Simulation summary

wurtzite GaN [#186], Be_Ga center, charge 0, spin 1/2, about C3v symmetry, nucleus: Ga with 4 N at 1.94 to 1.95 Å, 4.37 Å from the atom with the most spin, mean of 6 alike
functional: DD-PBE0 on HSE06 geometries
remark: the isotropic part lacks core polarization
⁶⁹Ga isotropic hyperfine coupling: -6.44 MHz
axial hyperfine coupling constant b of ⁶⁹Ga (with A∥ = a + 2b): 0.85 MHz